* Co1 Pt1 Ru2 Si8 (R3m, no. 160): SevenNet-l3i5 (machine-learned potential) formation energy from the elements -0.45 eV/atom